| crystal | symmetry | case | method | remark | result |
|---|---|---|---|---|---|
| Hg2CdSe3 | #9 | (22-1) surface plane | r2SCAN+rVV10 | - | surface energy σ 0.41 J m-2 |
| Mg3Ag2 | #139 | - | r2SCAN meta-GGA | - | V/N 18.8 Å³ per atom |
| Bi3Nb12VO36 | #1 | - | r2SCAN meta-GGA | - | ΔH_f -2.65 eV/atom |
| BaCa3Pb2O8 | #6 | - | DD-r2SCANH with spin-orbit coupling | - | DD-r2SCANH minimum direct gap minus fundamental gap 0.25 eV |
| Pt15Sc16RuO56 | R-3m | - | r2SCAN meta-GGA | - | ΔH_f -2.16 eV/atom |
| Cu2CdGeSeS3 | Cm | interstitial Ni | the study of a defect (r2SCAN, against HSE06's band edges) | - | defect formation enthalpy at mid-gap E_F under the growth conditions most favourable to the defect 2.05 eV; energy to form the interstitial from its elemental reservoir at a mid-gap Fermi level 1.41 eV |
| Cu2ZnGeTeS3 | Cm | Ru on Cu's site | the study of a defect (r2SCAN, against HSE06's band edges) | - | defect formation enthalpy at mid-gap E_F under the growth conditions most favourable to the defect 2.67 eV |
| KAg3Mn(CN)6 | P312 | - | r2SCAN meta-GGA | - | ΔH_f 0.13 eV/atom |
| CdMn31N32 | #139 | - | r2SCAN meta-GGA | - | V/N 9.3 Å³ per atom |
| tetragonal trilead tetraoxide | - | Li interstitial | a hydrogen-like model (on r2SCAN's band mass) | a hydrogen-like estimate | defect donor level below the conduction band edge 0.02 eV; ionisation energy of the defect's deepest level with respect to the closer band edge 0.02 eV |
| BiAsO4 | P21/c | - | DD-r2SCANH with spin-orbit coupling | - | calculated bandgap energy 5.13 eV |
| Ti3Se2S4 | #156 | - | r2SCAN+D4 | - | shear modulus 26 GPa; Young's modulus 62 GPa |
| vanadium(II) oxide | #59 | double counting: following, kelvin: 600 | r2SCAN+DMFT at 600 K, paramagnetic | - | paramagnetic DMFT band gap 2.5 eV; maximum persistent local magnetic moment along one axis in the paramagnetic state (DMFT) 2.86 Bohr magnetons; largest DMFT instantaneous on-site magnetic moment (z component) 2.94 Bohr magnetons |
| Nd2ZnSb4 | P-4m2 | (111) surface | r2SCAN+rVV10 | - | surface energy σ 0.85 J m-2 |
| Na3SnF7 | Cm | - | HSE06 hybrid DFT | - | calculated E_g (direct) 6.95 eV |
| ScMn6Ge6 | #191 | (10-11) surface plane | RPBE | - | surface energy σ 1.37 J m-2 |
| ThNbGe | #139 | - | r2SCAN meta-GGA | - | calculated bandgap energy 0.00 eV |
| NaNi6Ge4 | #187 | - | r2SCAN meta-GGA | - | E_ads of COOH (r2SCAN) -2.01 eV; ΔE_ad(COOH) − ΔE_ad(HCOO) from DFT with r²SCAN 0.649 eV |
| Th3IrTe2 | #12 | - | r2SCAN meta-GGA | - | H adsorption energy (r2SCAN) -0.70 eV; E_ads of OH (r2SCAN) -2.19 eV; difference in adsorption energy (H minus OH) at the r2SCAN level 1.48 eV |
| LaSnBi | Cmcm | (131) surface | r2SCAN+rVV10 | - | surface energy σ 0.90 J m-2 |
| Zr2Ta3Ga2Ge2 | P21/c | (100) surface | r2SCAN meta-GGA | - | WF 4.83 eV |
| Li4UO5 | #87 | - | HSE06 hybrid DFT | - | calculated E_g (direct) 4.11 eV |
| BaPdP2O7 | #62 | - | r2SCAN meta-GGA | - | bulk modulus B 34 GPa |
| Ga24Ge5O45(CO3) | P1 | no spin | r2SCANh | - | ΔH_f -1.98 eV/atom |